Formula; Symmetry; System; Theory; Remark; Result
cubic InP; F-43m, No. 216; substitutional Ca impurity at the In site (CaIn), charge -1; HSE06; -; onsite force constant Φ_ii of the calcium atom along any direction 7.1 eV/Å²
Mo in place of one Si atom 4.5 Å below the Si-terminated CoSi2(111) surface; -; -; r2SCAN+rVV10 on rescaled rev-vdW-DF2 geometries; "the same calculation in rev-vdW-DF2 missed its lab check on pure metals; the thin clean slab is slightly more stable with its upper planes slid"; "formation energy of substitutional Mo on the Si site (referenced to the elemental solids) 0.67 eV; segregation energy ΔE_seg referenced to a like site 6.1 Å beneath the surface (negative values favour this site) 0.03 eV"
pristine NiSi(010) in the Pnma setting with b as the smallest lattice parameter; -; "Ge atom (in GeH3; bonded to 3 H, and to Si and 2 Ni of the surface) of reacted GeH4 (split into GeH3 (on Ni and Si) and H (on Si)), coverage 0.89 per nm²"; RPBE ΔSCF on r2SCAN+rVV10 geometries; "its lab check passed, but had no case like this; the thin slab distorts; the surface is metastable, as it has a lower form; a 3p hole stands in for the 3d one; other products may be lower"; Ge 3d5/2 XPS peak position on a Fermi-referenced binding-energy scale calibrated with one measured line 29.84 eV
amorphous SiO2 with 4.1 OH per 100 Å² of surface; -; "reaction O-H* + HfCl4 → O-HfCl3* + HCl at a full inhibitor layer of dichlorodimethylsilane (bound by SiMe2Cl2 + H* → SiC2H6Cl* + HCl; 2.8 per nm²), less one molecule per cell,, 1.45 nm² cell, gas at 10 Pa"; transition-state theory on optB88-vdW//r2SCAN+rVV10; "not checked against measurements; one patch of a glass that a learned potential made; the slab has a lower form; with estimated vibrations"; "log10(r_net / s⁻¹) per site at 150 °C, competing reactions neglected 3.3; log10(r_net / s⁻¹) per site at 250 °C, competing reactions neglected 2.5; log10(r_net / s⁻¹) per site at 350 °C, competing reactions neglected 2.1"
gaseous SiFI; -; name: fluoroiodosilylene; ωB97M-V//ωB97X-D3(BJ); -; "Si 3p weight in the excess-electron MO of the relaxed anion 86 %; I 5p weight in the excess-electron MO of the relaxed anion 7 %; F 2p weight in the excess-electron MO of the relaxed anion 5 %; RMS radius of the excess-electron orbital in the relaxed anion 2.0 angstrom"
amorphous InGaZnO4; -; "O atom (of a hydroxyl; neighbours Zn at 1.93 Å (which has 4 O), In at 2.13 Å (6 O), Zn at 2.17 Å (5 O); H at 0.979 Å; 0.98 Å from the defect) at interstitial H (charge +1; as a hydroxyl; nearest metals Zn at 2.2 Å, Zn at 2.4 Å, In at 2.5 Å, Ga at 2.7 Å and Ga at 2.8 Å), 1 eV broadening, energy scale calibrated to ZnO's measured peak"; r2SCAN with a full core hole; "such values missed their lab check; a learned potential made the glass"; "O K-edge absorption onset at a cross section of 0.25 Mb 533.92 eV; E_centroid (O K-edge XAS, 528–548 eV) 539.61 eV; E_peak of the O K-edge absorption (single peak) 538.9 eV"
the reaction Al(C2H5)3F* + TiF3* → Al(C2H5)2F* + Ti(C2H5)F3* on Al-terminated γ-TiAl(110); -; -; RPBE//rev-vdW-DF2; "may include the slab's own magnetism; a lower minimum lies just before the saddle"; reaction barrier referenced to the separately adsorbed reactants 0.83 eV
interstitial H at the coincidence interface of C54 TiSi2(001) with Ta-terminated WC-type TaN(0001); -; one solute atom per 1.38 nm², matched at 7:19 surface cells, rotated by 4.2°, TaN strained by -1.2% and -1.8%, with a the shortest axis and c the longest; r2SCAN; "this method missed its lab check; an idealized interface, with no sites tried inside the TaN; the host has moments that may be an artifact; the conductor would break within itself first"; "solute-induced change in the work of separation per solute atom in the Rice-Wang model, solute on the TiSi2 side after fracture (negative = embrittling) -0.11 eV; solute effect on work of separation, ΔW_sep per unit area, solute on the TiSi2 cleavage surface -0.01 J/m2"
clean (001) surface of C54-TiSi2; -; inhibitor layer of trimethoxy(propyl)silane (bound by Si(nPr)(OMe)3 → SiC5H13O2* + CH3O*), 1.57 nm² cell; RPBE//r2SCAN+rVV10; "r2SCAN+rVV10 missed its lab check on layers' densities and losses; sensitive to the site; the slab has a lower form"; maximum coverage before sites run out or added molecules gain over 0.5 eV less than the first 1.3 molecules per nm²
O2(a) → 2 O(a) over Ir(111) predosed with O to 9.7 atoms/nm²; -; 1.03 nm² cell; harmonic transition-state theory on optB88-vdW//rev-vdW-DF2; "the same calculation in rev-vdW-DF2 missed its lab check on clean surfaces' barriers; the barrier may be too high, as the path starts above the reactants' lowest state; the layer rearranges into a higher form than its reference, and a lower one may exist; the search may have missed a lower arrangement of the layer"; base-10 logarithm of the per-site reverse rate constant in s⁻¹ at 300 °C and unit coverages 0.9
α-AlF3(01-12) + 1 AlF3; -; reaction Al* + 3 F* + 3 CH3SH(g) → Al(SCH3)3(g) + 3 HF(g) at the added Al atom (originally bonded to 5 F), 1.92 nm² cell; RPBE//r2SCAN+rVV10; r2SCAN+rVV10 missed its lab check on which materials etch; overall reaction energy per atom removed 4.04 eV
4H-SiC; -; N interstitial (N_i), net spin 1 μB at charge 0 and 0 μB at charge -1, in a metastable form at charge -1; HSE06; -; "(0/−) CTL above the VBM 2.37 eV; (0/−) CTL below the CBM 0.77 eV"